Calculated properties

TaW2 (space group I4/mmm) was studied in r²SCAN, where its elastic stiffness coefficient c$_{13}$ equals 185.0 GPa, its elastic stiffness coefficient c$_{33}$ equals 443.8 GPa, its elastic stiffness coefficient c$_{44}$ equals 115.5 GPa, its direction-averaged Drude plasma frequency equals 6.611 eV, its Drude ħω_p (ab-plane component) equals 6.829 eV and its unscreened plasma frequency along c equals 6.153 eV.

Within PBEsol, ScInN2 (space group P-4m2) is found to have an elastic stiffness coefficient c$_{13}$ of 122.9 GPa, an elastic stiffness coefficient c$_{33}$ of 165.9 GPa, an elastic stiffness coefficient c$_{44}$ of 60.87 GPa, a Poisson's ratio (Voigt–Reuss–Hill average) of 0.359, a longitudinal sound velocity v$_l$ (polycrystalline) of 6.155 km/s and a S-wave velocity of the polycrystalline material of 2.888 km/s.

HfTaC2 (space group P4/mmm) was studied in r²SCAN, where its elastic stiffness coefficient c$_{13}$ equals 120.3 GPa, its elastic stiffness coefficient c$_{33}$ equals 647.8 GPa, its elastic stiffness coefficient c$_{44}$ equals 203.5 GPa, its direction-averaged Drude plasma frequency equals 6.703 eV, its Drude ħω_p (ab-plane component) equals 6.542 eV and its unscreened plasma frequency along c equals 7.013 eV.

barium trisulfide (space group P$\bar{4}$2$_1$m) was studied in PBEsol, where its elastic stiffness coefficient c$_{13}$ equals 24.59 GPa, its elastic stiffness coefficient c$_{33}$ equals 66.14 GPa, its elastic stiffness coefficient c$_{44}$ equals 29.81 GPa, its Poisson's ratio (Voigt–Reuss–Hill average) equals 0.239, its longitudinal sound velocity v$_l$ (polycrystalline) equals 4.297 km/s and its S-wave velocity of the polycrystalline material equals 2.516 km/s.

NbCo2Ga (space group P4/mmm) was studied in PBEsol, where its elastic stiffness coefficient c$_{13}$ equals 171.8 GPa, its elastic stiffness coefficient c$_{33}$ equals 306.9 GPa, its elastic stiffness coefficient c$_{44}$ equals 121.9 GPa, its direction-averaged Drude plasma frequency equals 5.316 eV, its Drude ħω_p (ab-plane component) equals 5.362 eV and its unscreened plasma frequency along c equals 5.224 eV.

As measured, SbCuS2 (Pnma) has a longitudinal speed of sound of 3.13 km/s (single crystal, ultrasound). Within PBE, SbCuS2 (space group P3m1) is found to have an elastic stiffness coefficient c$_{13}$ of 46.08 GPa, an elastic stiffness coefficient c$_{33}$ of 114.4 GPa, an elastic stiffness coefficient c$_{44}$ of 24.46 GPa, a Poisson's ratio (Voigt–Reuss–Hill average) of 0.321, a longitudinal sound velocity v$_l$ (polycrystalline) of 4.643 km/s and a S-wave velocity of the polycrystalline material of 2.382 km/s.

InAlN$_2$ (space group P3m1) was studied in PBEsol, where its elastic stiffness coefficient c$_{13}$ equals 96.05 GPa, its elastic stiffness coefficient c$_{33}$ equals 332.6 GPa, its elastic stiffness coefficient c$_{44}$ equals 62.10 GPa, its Poisson's ratio (Voigt–Reuss–Hill average) equals 0.297, its H$_V$ (empirical estimate) equals 11.44 GPa and its longitudinal sound velocity v$_l$ (polycrystalline) equals 6.938 km/s.

TaCo$_2$Al (space group P4/mmm) was studied in PBEsol, where its elastic stiffness coefficient c$_{13}$ equals 161.7 GPa, its elastic stiffness coefficient c$_{33}$ equals 326.7 GPa, its elastic stiffness coefficient c$_{44}$ equals 126.6 GPa, its direction-averaged Drude plasma frequency equals 5.224 eV, its Drude ħω_p (ab-plane component) equals 5.053 eV and its unscreened plasma frequency along c equals 5.551 eV.

Within PBEsol, BaAlSi (space group P$\bar{6}$m2) (fixed BaAlGe cell) is found to have an elastic stiffness coefficient c$_{13}$ of 21.10 GPa, an elastic stiffness coefficient c$_{33}$ of 69.63 GPa, an elastic stiffness coefficient c$_{44}$ of 36.89 GPa, a direction-averaged Drude plasma frequency of 3.418 eV, a Drude ħω_p (ab-plane component) of 3.848 eV and an unscreened plasma frequency along c of 2.333 eV.

Within PBEsol, CdZnS$_2$ (space group P$\bar{4}$m2) is found to have an elastic stiffness coefficient c$_{13}$ of 59.94 GPa, an elastic stiffness coefficient c$_{33}$ of 91.38 GPa, an elastic stiffness coefficient c$_{44}$ of 33.99 GPa, a Poisson's ratio (Voigt–Reuss–Hill average) of 0.343, a longitudinal sound velocity v$_l$ (polycrystalline) of 4.702 km/s and a S-wave velocity of the polycrystalline material of 2.299 km/s.

Within PBEsol, Hf$_2$CO (space group P$\bar{3}$m1) is found to have an elastic stiffness coefficient c$_{13}$ of 118.0 GPa, an elastic stiffness coefficient c$_{33}$ of 400.5 GPa, an elastic stiffness coefficient c$_{44}$ of 94.70 GPa, a Drude ħω_p (ab-plane component) of 2.933 eV, an unscreened plasma frequency along c of 4.287 eV and an orientation-averaged ρλ product of 19.77 10⁻¹⁶ Ω m².

Within PBEsol, NiCuSn (space group I4mm) is found to have an elastic stiffness coefficient c$_{13}$ of 115.7 GPa, an elastic stiffness coefficient c$_{33}$ of 238.0 GPa, an elastic stiffness coefficient c$_{44}$ of 49.08 GPa, a direction-averaged Drude plasma frequency of 6.415 eV, a Drude ħω_p (ab-plane component) of 6.428 eV and an unscreened plasma frequency along c of 6.391 eV.